crystal & symmetry & case & functional & remark & result \\
\hline
bismuth metasilicate & Cmc21, No. 36 & - & HSE & - & formation enthalpy -1.8 eV per atom \\
CaSc2Te4 & P2/m, No. 10 & (111) face & r2SCAN+rVV10 & - & E_vac − E_VBM 5.1 eV \\
B2 LaMg & Pm-3m, No. 221 & - & r²SCAN & - & theoretical density 4.31 g/cm^3; decomposition energy (negative if stable) -6 meV atom⁻¹; cohesive energy of the solid 2.95 eV per atom; N(E_F) 1.06 per eV per atom \\
titanium(III) nitride & - & - & r²SCAN & - & 300 K resistivity of 8-nm-wide square nanowires calculated with the r²SCAN functional 21.1 uOhm cm \\
tribarium silicate & I4/mcm, No. 140 & (301) face & r²SCAN & may be polar & γ_surf 0.9 J/m² \\
Mn3Al5 & I4/mmm, No. 139 & - & r²SCAN & - & magnetization M 0.3 μ_B/atom \\
SrAl(BO3)F2 & P-62c & - & an optimally tuned hybrid with spin-orbit coupling & - & calculated energy gap 10.4 eV \\
K2NiF4-type Ba2ZrO4 & - & - & HSE06, on the structure from r2SCAN+rVV10 & - & HSE06 electronic dielectric constant 3.95 \\